Simulation summary

crystal; case; method; remark; net charge of the gas-derived atoms at the transition state from Bader analysis [e]; combined Bader charge of the atoms originally in the gas phase, with the products still adsorbed [e]
diamond(100)-(2×1), with one H on each dimer atom; etch step (*C)2(*CH)CH + HF(g) → (*C)(*CH)CHF + *CH (HF breaking the C-C back bond), in-plane cell area of 1.01 nm²; r2SCAN+rVV10; charges from the smooth valence density; -0.57; -0.68